DFT results

crystal & space group & method & result \\
\hline
Ge(SO4)2 & P21/c & r²SCANh & calculated E_gap 4.40 eV \\
Ti2Bi & I4/mmm & r2SCAN & shear modulus μ 34 GPa; Young's modulus (Y) 89 GPa \\
BaCoF6 & R-3m & r²SCAN+U & E_f -2.80 eV per atom \\
In2O2(CN2) & P2/m & r2SCAN & crystal density 4.94 g/cm^3; decomposition energy ΔEd (compound minus competing phases) 157 meV/atom; cohesive energy of the solid 4.70 eV per atom \\